Formula	Case	Method	Remark	Oxygen-17 quadrupolar coupling C_Q [MHz]
low-density amorphous structure of InGaZnO₄ at 5.53 grams per cubic centimetre	O atom (bonded to 2 In and 2 Zn; 3.28 Å from the defect) at interstitial H (charge -1; as H on metal; nearest metals In at 1.9 Å, In at 2.3 Å, Ga at 3.2 Å, In at 3.2 Å and In at 3.3 Å)	HSE06 on r2SCAN geometries	such values missed their lab check; a learned potential made the glass; usually not the lowest form at this charge; the sign means little, as η is near 1	-1.80
amorphous In-Ga-Zn oxide (In:Ga:Zn = 3:1:1)	O atom (bonded to 3 In and 1 Zn; 3.42 Å from the defect) at interstitial H (charge +1; as a hydroxyl; nearest metals In at 2.5 Å, Zn at 2.6 Å, In at 2.8 Å, In at 2.8 Å and Zn at 2.8 Å)	LAK on r2SCAN geometries	such values missed their lab check; a learned potential made the glass; includes a lasting rearrangement of the glass	1.79
amorphous multicomponent oxide with In, Ga and Zn cations in a mole ratio of 10:1:1	O atom (bonded to 3 In and 1 Zn; 2.45 Å from the defect) at an O vacancy (charge +2; the missing O was bonded to 3 In and 1 Zn; nearest metals Zn at 2.3 Å, In at 2.3 Å, In at 2.4 Å, In at 2.7 Å and Zn at 3.1 Å)	HSE06 on r2SCAN geometries	such values missed their lab check; a learned potential made the glass	-4.28
amorphous multicomponent oxide with In, Ga and Zn cations in a mole ratio of 1:2:1	O atom (bonded to 1 In and 2 Ga; 3.26 Å from the defect) at an O vacancy (charge 0; the missing O was bonded to 1 In, 2 Ga and 1 Zn; nearest metals Ga at 1.6 Å, In at 1.6 Å, Zn at 1.9 Å, Ga at 3.2 Å and Ga at 3.2 Å)	LAK on r2SCAN geometries	such values missed their lab check; a learned potential made the glass; includes a lasting rearrangement of the glass	5.23